DFT results

crystal	symmetry	case	method	remark	result
gaseous Co(mmp)2	-	mmp: 1-methoxy-2-methyl-2-propoxo	ωB97M(2)//PBE0-D3(BJ)	a ground state's spin is unsure	broken-symmetry doublet–quartet energy difference, E(BS doublet) − E(quartet) -14.0 kJ mol⁻¹
BuNH2 adsorbed on hydroxylated α-Al2O3(0001), with 15.3 bridging OH per nm²	-	intact molecule, surface coverage 0.73 nm^-2	RPBE-D3//r2SCAN+rVV10	not checked against measurements	ΔE_ads (negative means binding) -0.78 eV
the reaction SiHOH* → OH* + SiH* on Si-terminated tetragonal MoSi2(112)	-	-	rev-vdW-DF2	this method missed its lab check	Ea from the adsorbed reactant 0.38 eV
surface reaction CH₃C(O)CHCCH₂_ads → CH₃C(CH)O_ads + CH₂C_ads on NiSi₂(111), Si termination	-	-	rev-vdW-DF2	this method missed its lab check	Ea from the adsorbed reactant 1.43 eV; energy of the activated complex relative to the reactant in the gas phase -1.38 eV
Ni₃Sn	Pmmn	(111) top surface, current along [10-1], single crystal, fully diffuse surfaces, setting with a < b	r2SCAN + a Boltzmann size-effect model	not checked against measurements; its bulk resistivity comes from a calculation that missed its lab check	resistivity of a 5 nm wide square wire at 295 K 27.0 micro-ohm cm; resistivity of a 10 nm wide square wire at 295 K 17.1 micro-ohm cm; resistivity of a 20 nm wide square wire at 295 K 12.0 micro-ohm cm
hydroxyl-covered monoclinic HfO₂(-111) with OH densities of 2.3 nm⁻² (terminal) and 2.3 nm⁻² (bridging)	-	C atom (in C5H9O2; bonded to 3 H and C; one of 3 alike) of reacted tBuCOOH (split into C5H9O2 (on Hf) and H (on O)), surface coverage 0.76 nm⁻²	HSE06 ΔSCF on r2SCAN+rVV10 geometries	not checked against measurements; other products may be lower	core-level C 1s binding-energy shift (relative to C bonded to 3 H and C in gaseous tBuCOOH) -0.41 eV
Ir(111) surface reaction cyclo[CH(O)CH₂CH₂CHCHCH₂CH₂CH]* → 1,5-cyclooctadiene* + O*	-	cod: 1,5-cyclooctadiene	RPBE//rev-vdW-DF2	-	Ea from the adsorbed reactant 0.94 eV
[MoO₂F₃(OH)]3- in aqueous media	-	distorted Oh, 2S+1 = 2	ωB97M-V/SMD//B3LYP-D4 with no outer waters	-	lowest Mo–F Wiberg bond index 0.30; largest Mo–F Wiberg bond order 0.37; smallest Wiberg bond order between Mo and an oxo ligand 1.39; greatest Wiberg BO of any Mo–oxo bond 1.50; Mo–hydroxido Wiberg BO 0.54
a-InGaZnO₄ (cooling rate 270 K/ps)	-	O atom (bonded to 1 In, 1 Ga and 1 Zn; 3.72 Å from the defect) at an O vacancy (charge 0; the missing O was bonded to 1 In, 1 Ga and 2 Zn; nearest metals Ga at 1.5 Å, Zn at 1.8 Å, In at 2.3 Å, Zn at 2.6 Å and Ga at 3.4 Å)	r2SCAN meta-GGA	such values missed their lab check; a learned potential made the glass; the structure isn't a minimum in HSE06; includes a lasting rearrangement of the glass	¹⁷O NMR quadrupolar coupling parameter C_Q 4.83 MHz; EFG asymmetry parameter η 0.47
single Mo adatom at a close-packed step on Mo(110)	-	-	transition-state theory on PBEsol with r2SCAN+rVV10's prefactor	the same calculation in r2SCAN+rVV10 missed its lab check on barriers	single-path hop rate of a step-attached adatom along the step foot at 25 °C 31 s⁻¹; single-path hop rate of a step-attached adatom along the step foot at 100 °C 5000 s⁻¹; single-path hop rate of a step-attached adatom along the step foot at 250 °C 1.6e+06 s⁻¹; single-path hop rate of a step-attached adatom along the step foot at 400 °C 4e+07 s⁻¹
the reaction Al(CH3CH(CH2)CH3)2(CH2CHCH2)* → Al(CH3CH(CH2)CH3)(CH2CHCH2)* + CH3CH(CH2)CH3* on Al/Ni-terminated NiAl(110)	-	-	harmonic transition-state theory on optB88-vdW//rev-vdW-DF2	the same calculation in rev-vdW-DF2 missed its lab check on barriers; the barrier may be far too high, as the path may not begin at the reactant's lowest pose	log10(k1/s⁻¹), forward step, T = 200 °C 8.5; log10(k1/s⁻¹), forward step, T = 300 °C 9.2; log10(k1/s⁻¹), forward step, T = 400 °C 9.7; log10 kb (s⁻¹ per site, unit coverages) at 300 °C 7.5; log10 of the reactive sticking coefficient at 300 °C 0.0
Si(100)-(2×1), with one H on each dimer atom	-	reaction Si-H* + HfCl4 → Si-HfCl3* + HCl (ligand exchange on a hydrogen-ended surface), 1.18 nm² cell	ωB97M-V//r2SCAN+rVV10	not checked against measurements	pre-reaction adsorption energy, negative when bound -0.59 eV; E(separated products) − E(separated reactants) 1.38 eV; E(adsorbed products) − E(separated reactants), before desorption 0.99 eV; E_des (product) 0.39 eV
gas-phase reaction SiMe2(NMe2)2 + H2O → SiMe(NMe2)2(OH) + CH4	-	-	ωB97M-V//PBE0-D3(BJ)	-	reaction enthalpy at 298 K -114.8 kJ mol⁻¹; reaction free energy at 298 K and 1 bar -113 kJ mol⁻¹; reaction free energy at 500 K and 1 bar -111 kJ mol⁻¹; reaction free energy at 700 K and 1 bar -110 kJ mol⁻¹
the Ta vacancy on Si-terminated CuAl2-type Ta2Si(211)	-	top atoms shifted to the lowest form found in the cut's own cell	r2SCAN meta-GGA	not checked against measurements; a lower path may exist; a lower form of the defect may exist; may include the magnetism of the slab's underside; uses lower magnetic states in which it wasn't relaxed; this form of the face wouldn't be stable in equilibrium	effective attempt frequency ν* (Vineyard) for migration along [-111] 24 THz; unstable-mode frequency at the saddle point, [-111] hop (magnitude) 2.1 THz
ruthenium monosilicide (RuSi)	Pm-3m	interstitial chlorine (Clᵢ) diffusion, in 1 bar HCl + 1 bar H₂, dilute limit assumed, compound phases excluded	PBEsol + harmonic transition-state theory on rescaled r2SCAN geometries and vibrations	not checked against measurements; the small cell strains the interstitial, raising its energy; the small cell strains the saddle, raising its energy	log₁₀ of the permeability Φ (atoms m⁻¹ s⁻¹) at 100 °C -117.3; log₁₀ of the permeability Φ (atoms m⁻¹ s⁻¹) at 400 °C -57.4; log₁₀ of the permeability Φ (atoms m⁻¹ s⁻¹) at 800 °C -29.5
K + In system (two neutral atoms in free space)	-	state: lowest found, energy reference: free atoms	scalar-relativistic CCSD(T)	not checked against measurements	interaction energy at a separation of 1.3 Å 49.00 eV; interaction energy at a separation of 1.4 Å 34.35 eV; interaction energy at a separation of 1.5 Å 24.20 eV; interaction energy at a separation of 1.6 Å 17.19 eV; interaction energy at a separation of 1.8 Å 8.874 eV; interaction energy at a separation of 2 Å 4.658 eV
amorphous 2:1:2 indium-gallium-zinc oxide	-	O atom (neighbours Ga at 1.92 Å (which has 5 O), Ga at 2.05 Å (5 O), In at 2.40 Å (7 O), In at 2.44 Å (6 O)), defect-free, melt-quenched sample 1	HSE06 ΔSCF on r2SCAN geometries	not checked against measurements; a learned potential made the glass	XPS chemical shift ΔEb of the O 1s level relative to its mean in the defect-free film -0.46 eV
α-trisilicon tetranitride	-	tantalum on the silicon site, 6c Wyckoff site, 4 N neighbors, mean distance 1.74 Å	r2SCAN with HSE06 band edges	spin-orbit coupling matters here, and is left out; less sure for a partly filled d or f shell; an unsure finite-size correction; the host's gap may be too narrow; this method missed its lab check	(-1/-3) thermodynamic transition level above the valence band edge 5.40 eV; (-1/-3) thermodynamic transition level below the conduction band edge 0.73 eV
(2×1)-reconstructed Ge(100) surface with each dimer atom capped by a single H	-	band of the symmetric C-H stretch of CH3 bonded to C (3 modes per cell) at the reacting site after the step Ge-H* + Hf(NEtMe)4 → Ge-Hf(NEtMe)3* + HNEtMe, cell area 1.3 nm²	rev-vdW-DF2	the product may have lower forms	average bond length for the stretching mode 1.102 Å
α-quartz SiO2	P3221	Pb on Si's site, charge +1, spin 1/2, about C1 symmetry, nucleus: O with 2 Si at 1.59 to 1.64 Å, 2.54 Å from the atom with the most spin	PBEsol on HSE06 geometries	HSE06, which gave the structure, may spread the hole too far	¹⁷O A_iso -4.28 MHz; ¹⁷O anisotropic hfi parameter (A∥ − a)/2 -13.8 MHz; e²qQ/h for ¹⁷O -4.28 MHz; Voronoi spin population of the atom 0.084 electrons
Ru (0001), bare	-	H2O adsorbed on a full inhibitor layer of methoxytrimethylsilane (bound by SiMe3(OMe) → SiC4H11O* + ½ H2; 2.5 per nm²), 1.57 nm² supercell	r2SCAN+rVV10	includes a rearrangement of the surface; some of the layer's molecules broke further as it was packed	change in the surface-normal dipole moment per cell on adsorption, positive if its positive end is on the vacuum side 0.03 e Å; work-function shift on adsorption -0.05 eV; zero-point energy (ZPE) contribution to the adsorption energy 0.14 eV; harmonic ΔS of adsorption at 250 °C and 1 bar -165 J/(mol K)
the gas-phase dissociative electron attachment e⁻ + AlCl3(thf) → AlCl3⁻ + THF	-	thf: tetrahydrofuran	r2SCAN-D4//ωB97X-D3(BJ)	not checked against measurements	thermodynamic threshold energy at 0 K 0.12 eV
an isolated pair of neutral Mg and Fe atoms	-	lowest electronic state found, spin-unrestricted	scalar-relativistic MP2	unlike r2SCAN's	number of excess majority-spin electrons at a distance of 1 Å 0.00; number of excess majority-spin electrons at a distance of 1.1 Å 0.00; number of excess majority-spin electrons at a distance of 1.4 Å 4
F-43m SiGe with [In_Si] = 1.5×10²¹ cm⁻³ (6.25% of Si sites)	-	alloy with chemical order, periodic uncharged dopants, r2SCAN-optimized lattice of the undoped material, site-symmetry group -43m	r2SCAN meta-GGA	not checked against measurements	average In nearest-neighbor distance 2.552 Å; off-centre displacement of indium 0.00 Å; average distance from the original host atom to its nearest neighbors before substitution 2.402 Å
gas-phase reaction Ti(OMe)4 + H2S → Ti(OMe)3(SH) + MeOH	-	-	transition-state theory on CCSD(T)//PBE0-D3(BJ)	not checked against measurements; the saddle lies below the separated products; the barrier from the reactants' complex may be much higher	log10(k′/s⁻¹), with k′ the pseudo-first-order rate constant at 100 Pa co-reactant and 200 °C -1.3; log10(k′/s⁻¹), with k′ the pseudo-first-order rate constant at 100 Pa co-reactant and 300 °C -0.6; log10(k′/s⁻¹), with k′ the pseudo-first-order rate constant at 100 Pa co-reactant and 400 °C -0.1
zinc interstitial in amorphous TiO₂	-	charge state +2, averaged over cells	r2SCAN+rVV10 on r2SCAN geometries	not checked against measurements; a learned potential made the glass	migration energy barrier to a distance of 10 Å, referenced to the lowest site 2.01 eV
elemental rhodium (Rh)	Fm-3m	randomly located hydrogen interstitial defects (H_i), c = 2.9/100 per lattice site, no phonons, direction-averaged	PBEsol + Kubo-Greenwood	not checked against measurements; the extrapolation to zero broadening is over 20% unsure; unreliable and perhaps mostly an artifact, as the method gives even the perfect crystal a sizable resistivity	residual (zero-temperature) resistivity 0.86 micro-ohm cm; ratio of residual resistivity ρ0 to defect content 0.30 μΩ cm per % of sites
solid W(C6H9N2O)2O2 (C6H9N2O has SMILES CC(C)([O-])n1cccn1)	-	molecular crystal, space group Cc, 2 formula units per primitive cell, hypothetical packing copied from the Mo analogue	rev-vdW-DF2	-	W-O bond length (avg.) 1.860 Å; W-N bond length (avg.) 2.314 Å; shortest non-bonded O...H distance between molecules 2.15 Å; shortest non-bonded C...H distance between molecules 2.66 Å; shortest non-bonded O...C distance between molecules 3.05 Å; shortest non-bonded W...C distance between molecules 4.11 Å
In substituting for Bi in free-standing monolayer BiOCl	-	-	rev-vdW-DF2	one charge is never the lowest in HSE06 (negative U); such values missed their lab check	(0/-1) thermodynamic transition level above the valence band edge 2.68 eV; (0/-1) thermodynamic transition level below the conduction band edge 0.07 eV; (0/-1) charge transition level relative to the vacuum level -4.98 eV; (-1/-2) thermodynamic transition level above the valence band edge 2.41 eV; (-1/-2) thermodynamic transition level below the conduction band edge 0.35 eV; (-1/-2) charge transition level relative to the vacuum level -5.25 eV
H_O in a-InZnO (In:Zn = 1:3)	-	site average, EF at the conduction-band edge, referenced to ½O₂ and ½H₂	r2SCAN meta-GGA	a learned potential made the glass; not checked against measurements; some of its traps are shallow in r2SCAN, and may ionise in a larger cell	E_form, charge state -1 5.21 eV
the reaction CHNH2* → NH2* + CH* on Hf/N-terminated HfN(100)	-	-	harmonic transition-state theory on r2SCAN+rVV10//rev-vdW-DF2	the same calculation in rev-vdW-DF2 missed its lab check on barriers; the program warned about an electronic state	log10(k1/s⁻¹), forward step, T = 200 °C 2.7; log10(k1/s⁻¹), forward step, T = 300 °C 4.5; log10(k1/s⁻¹), forward step, T = 400 °C 5.8; log10 kb (s⁻¹ per site, unit coverages) at 300 °C -2.5
silicon-rich hydrogenated amorphous silicon nitride (SiN:H) with 13% H (modelled as Si52N56H16)	-	reaction Si-H + HF → Si-F + H2 of one molecule with one Si-H bond, at one 1.47 Å bond picked as typical, with the attacked Si bonded to 1 H and 3 N, and the leaving H to 1 Si, with the molecule beside it, before it reacts	r2SCAN+rVV10	the glass is a bond-switching model	Si(attacked)–H(leaving) distance 1.50 Å; Si···F separation of the attacked centre and the guest molecule's F 3.11 Å; distance d(F–H) between the molecule's F and the H being transferred 0.97 Å; H–H distance between the leaving and transferred atoms 1.28 Å